First-principles data

(11$\bar{2}$3) Ta$_2$Ru$_4$ZnSn surface (R$\bar{3}$m); r²SCAN; work function: 4.23 eV
Nd$_2$NiPdO$_5$ (P4$_1$); r²SCAN; volume per atom: 13.0 A^3/atom
PbTiO$_3$ (R3m); r2SCANh; calculated energy band gap: 3.34 eV
ThPt$_4$Si (P6/mmm); PBEsol; ρ: 16.36 g/cm^3; energy above the lowest-energy combination of other phases: 129 meV per atom; DOS(E$_F$): 0.43 per eV per atom
Ta$_6$Zn$_7$ (R$\bar{3}$m); r²SCAN; net magnetization: 0.00 Bohr magnetons per atom
YRhTe (F-43m), temperature: 300; r2SCAN+rVV10; c-axis phonon thermal conductivity κ$_{ph}$ at room temperature (Boltzmann transport equation, r²SCAN meta-GGA): 7.91 W/m-K
NiPd4O5 (Ama2), temperature: 300; r2SCAN+U (remark: without scattering by spins); lattice thermal conductivity along the most conductive direction at room temperature (BTE, r2SCAN+U): 41.30 W/m-K; directionally averaged isotopically pure lattice thermal conductivity κ$_{lat}$ at room temperature from the Boltzmann transport equation with r²SCAN+U: 37.33 W/m-K; lattice thermal conductivity along the a axis at room temperature from the Boltzmann transport equation with r2SCAN+U: 41.30 W/m-K; lattice contribution to the thermal conductivity along b at room temperature (Peierls–Boltzmann equation, r2SCAN with a Hubbard U correction): 28.09 W/m-K; κ$_L$ along c at room temperature (r2SCAN+U, phonon BTE): 33.70 W/m-K
Li$_3$CaMgGe$_4$ (Amm2); r²SCAN; ρ: 3.54 g/cm^3; energy above the lowest-energy combination of other phases: 220 meV per atom; atomization energy per atom: 2.90 eV per atom; DOS(E$_F$): 0.29 per eV per atom
Be$_2$TeSe (Pna2$_1$); r2SCAN+rVV10; shear modulus G: 49 GPa; Young's modulus: 119 GPa
CoIrSb$_6$ (Pmmn); HSE06; calculated E$_g$ (direct): 0.61 eV; bandgap calculated with spin–orbit coupling (SOC): 0.58 eV
ZrSnO$_4$ (Cmmm), temperature: 300, grain: 20; Boltzmann equation in r2SCAN; κ$_l$,avg (300 K, phonon BTE, r2SCAN): 29.49 W/m-K; lowest principal lattice thermal conductivity at room temperature from the phonon Boltzmann equation with r2SCAN force constants: 23.72 W/m-K; lattice thermal conductivity anisotropy ratio κ$_{max}$/κ$_{min}$ at room temperature (BTE, r2SCAN): 1.66; average relative linewidth ⟨Γ/ω⟩ at room temperature from the r2SCAN phonon Boltzmann equation: 1.28 %; proportion of κ$_L$ due to wave-like phonon tunnelling at room temperature (Boltzmann equation, r2SCAN): 1.14 %; r2SCAN orientationally averaged lattice thermal conductivity κ$_{lat}$ for 20 nm grains at room temperature: 9.4 W/m-K
K$_{11}$Bi$_5$O$_{12}$ (Cm); r2SCAN+rVV10; B$_0$: 32 GPa